DFT results

We ran evGW0 on monoclinic AlSi$_{23}$C$_{23}$N (space group Pm, No. 6) and found that its computed band gap is 3.2 eV.